formula	space group	case	theory	remark	result
Fe$_5$Ni	P4/mmm, no. 123	-3% uniaxial strain parallel to [001]	LDA	not the ground state	density of states within about 0.2 eV of the Fermi level 1.016 states/eV per atom; spin polarisation near the Fermi level -29.74 %; largest spin moment on one atom 2.507 μB
TaVWRu	P4mm, no. 99	-1.5% uniaxial strain parallel to [110]	r²SCAN+D3(BJ)	-	density of states within about 0.2 eV of the Fermi level 0.416 states/eV per atom; mean Fermi velocity 3.653 10⁵ m/s; energy relative to the unstrained cell 2.996 meV/atom; uniaxial stress, positive in tension -4.229 GPa
Y$_3$FeZn$_2$	P4/mmm, no. 123	-	PBEsol	-	density of states within about 0.2 eV of the Fermi level 1.128 states/eV per atom; spin polarisation near the Fermi level -35.11 %; shear modulus (Hill average) 29.90 GPa; Young's modulus (Hill average) 77.76 GPa; elastic constant C11 96.37 GPa; elastic constant C12 46.42 GPa
HfCuSn	P6$_3$mc, no. 186	-	PBEsol	-	density of states within about 0.2 eV of the Fermi level 0.382 states/eV per atom